Calculated properties

| Formula | Space group | Case | Method | Remark | ¹⁷O A_iso [MHz] | ¹⁷O dipolar hyperfine coupling T (A∥ = a_iso + 2T) [MHz] | e²qQ/h for ¹⁷O [MHz] | Electric field gradient asymmetry parameter | Integrated spin magnetization in the atom's Voronoi volume [electrons] | Integrated s spin density inside the atomic PAW sphere [electrons] |
|---|---|---|---|---|---|---|---|---|---|---|
| monoclinic HfO2 | P21/c | C on O's site next to S on O's site, charge -1, spin 1/2, on the O site with 4 Hf at a mean 2.20 Å and the O site with 3 Hf at a mean 2.08 Å, about C1 symmetry, nucleus: O with 3 Hf at 2.02 to 2.18 Å, 4.25 Å from the atom with the most spin | HSE06 | this charge is never the stable one | -5.48 | -1.91 | 0.68 | 0.79 | 0.011 | 0.001 |